With HSE06 (relaxed in HSE06), we obtain for N occupying the oxygen site in amorphous 1:1:4 In-Ga-Zn oxide (O site, d(O–Zn) = 1.97, 1.97 Å and d(O–In) = 2.08, 2.48 Å in the defect-free cell, E_F = E_CBM, chemical potentials from ½N2 and ½O2) (remark: a learned potential made the glass; not checked against measurements, and a related check on crystals missed; one site in one model) an energy of formation for charge state +1 of 5.30 eV, an energy of formation for charge state 0 of 4.75 eV and an energy of formation for charge state -1 of 3.87 eV.
With optB88-vdW//rev-vdW-DF2, we obtain for the CH2C(O)CHO/Cu(111) adsorption system (remark: the same calculation in rev-vdW-DF2 missed its lab check) a formation energy (gas-phase references: CH4, H2O, H2) of 4.40 eV.